At the DFT-PBEsol level, the band of the rock of CH3 bonded to N (mixed with the rock of CH3 bonded to C; the higher in wavenumber of 2 such; 2 modes per cell) at the reacting site before the step O-H* + (O)2Hf(NEtMe)2* → (O)3Hf(NEtMe)* + HNEtMe (earlier: Hf(NEtMe)4 binds at O-H and loses NEtMe as HNEtMe, then the grafted group loses NEtMe as HNEtMe to another O-H) on amorphous SiO2 with 4.1 OH/nm² (1.5 nm² cell) (remark: such values missed their lab check in r2SCAN+rVV10; one small patch, and a learned potential made the glass) shows an intensity-weighted harmonic frequency ΣI_iω_i/ΣI_i of 1197 cm⁻¹.
At the LAK ΔSCF on r²SCAN geometries level, an O atom (neighbours Ga at 1.88 Å (which has 4 O), Zn at 1.95 Å (4 O), Zn at 2.08 Å (4 O), Zn at 2.14 Å (4 O); 2.4 Å from the defect) at interstitial H (charge -1; as H on metal; nearest metals Zn at 1.6 Å, Zn at 1.8 Å, Ga at 3.1 Å, Ga at 3.1 Å and Zn at 3.3 Å) in amorphous Ga-Zn oxide (Ga:Zn = 1:1) (remark: not checked against measurements; a learned potential made the glass; usually not the lowest form at this charge; without the cell's charged background, about 0.2 eV higher per unit of positive charge) shows an O 1s core-level binding energy shift relative to the O average in the defect-free film of -0.48 eV.
At the harmonic transition-state theory on rev-vdW-DF2 level, Si2H6(a) → SiH3SiH2(a) + H(a) on Si-terminated t-MoSi2(112) predosed to a coverage of 6.5 Br atoms/nm² (1.24 nm² cell) (remark: this method missed its lab check on clean surfaces' barriers; the surface itself rearranges; the layer has a lower arrangement that the search missed) shows a base-10 logarithm of the forward reaction rate constant in s⁻¹ at 200 °C of 2.0, a base-10 logarithm of the forward reaction rate constant in s⁻¹ at 300 °C of 3.6 and a base-10 logarithm of the forward reaction rate constant in s⁻¹ at 400 °C of 4.7.
At the hybrid DFT (HSE06) level, Hf on La's site next to N on O's site in hexagonal La2O3 (space group P-3m1) (in its lowest form at each charge) (remark: its two charges lie on unlike sites or axes; not checked against measurements) shows an acceptor ionization energy (0/−) of 4.93 eV, a linear pressure coefficient of ε(0/-1) − E_VBM of 5 meV/GPa and a d[E_C − ε(0/-1)]/dP of 0 meV/GPa.
At the PBEsol on r²SCAN geometries level, an extra Ge atom in amorphous Cu50Ta50 (relaxed from the largest voids, mean over sites) (remark: not checked against measurements; a learned potential made the glass) shows an E_sol vs. bulk Ge of -0.34 eV and a saddle-point energy of the lowest-barrier hop relative to bulk Ge of 0.53 eV.
According to RPBE//rev-vdW-DF2, N2H4 on EtCp-precovered Rh(211) (1.7 EtCp/nm²) (1.78 nm² cell) (remark: the same calculation in rev-vdW-DF2 missed its lab check on clean surfaces) has an adsorption energy E_ads (negative = bound) of -0.57 eV.
According to LC-ωPBE-D3(BJ)/SMD//B3LYP-D4, the aqueous cleavage of the Ga-O bond of Ga(OH)2(H2O)-OSn(OH)3 (a cluster model of an oxide of In, Ga, Zn or Sn, such as IGZO or ITO) by water (3 further explicit waters, in pure water, hydrolysis) (remark: this method missed its lab check; the change with temperature is unreliable; the metal has fewer neighbors than in many solids, so may react far more easily than its film; the metal may hold too few waters; ωB97M-V's barriers on metals are below measured ones; forms with a further bridge, which can be much lower, were left out) has a decadic logarithm of the Eyring–Polanyi rate per bond in s⁻¹ at 80 °C in neat water of 8.4 and a decadic logarithm of the Eyring–Polanyi rate per bond in s⁻¹ at 160 °C in neat water of 9.4.
According to r²SCAN with half a core hole, an O atom (neighbours Ga at 1.86 Å (which has 4 O), Zn at 2.00 Å (3 O), Zn at 2.06 Å (4 O), In at 2.32 Å (6 O)) in reduced-density amorphous InGaZnO4 (ρ = 4.75 g cm⁻³) (defect-free, quenched sample 8, 1 eV broadening, energy scale calibrated to ZnO's measured peak) (remark: not checked against measurements; a learned potential made the glass) has a X-ray absorption cross section at the single peak of the oxygen K edge of 1.59 Mb.
At the optB88-vdW//rev-vdW-DF2 level, CH3 adsorbed on Al-terminated RuAl(100) with 3.1 Cp groups per nm² adsorbed beforehand (1.61 nm² cell) (remark: the same calculation in rev-vdW-DF2 missed its lab check on clean surfaces; the clean surface's cell may differ in width) shows an adsorption energy difference from the bare surface (positive if weaker) of 0.37 eV.
According to DFT (r2SCAN), an O atom (bonded to 3 In and 1 Ga; 3.59 Å from the defect) at an O vacancy (charge 0; the missing O was bonded to 2 In and 2 Ga; nearest metals In at 2.0 Å, Ga at 2.0 Å, Ga at 2.4 Å, In at 2.9 Å and In at 3.4 Å) in In-Ga-O in the amorphous phase (In:Ga at. ratio 1:1) (remark: such values missed their lab check; a learned potential made the glass) has an oxygen-17 quadrupolar coupling C_Q of -2.38 MHz and an electric-field-gradient (EFG) asymmetry η of 0.58.
At the ωB97X-D3(BJ) level, the precursor complex in the gas-phase ligand metathesis of Ta(CH3)3Cl2 with SiH3N(CH3)2 yielding Ta(N(CH3)2)(CH3)2Cl2 and SiH3CH3 (singlet) shows a r_Ta–C (bond cleaved in the reaction) of 2.16 Å, a Ta-C Mayer bond order (bond broken by the reaction) of 1.11, a r_Si–N (bond cleaved in the reaction) of 1.78 Å, a Si-N Mayer bond order (bond broken by the reaction) of 0.92, a Ta–N distance (bond formed in the reaction) of 2.66 Å and a MBO(Ta–N) for the bond formed during the reaction of 0.22.
At the r²SCAN with semicore states level, a Ga atom (bonded to 4 O at 1.80 to 1.93 Å) (the higher in coupling of 2 such) in Ga-Zn-O in the amorphous phase (Ga:Zn at. ratio 2:1) (defect-free, quenched sample 5) (remark: such values missed their lab check; a learned potential made the glass) shows a quadrupole interaction constant C_Q of the ⁷¹Ga nucleus of -13.5 MHz.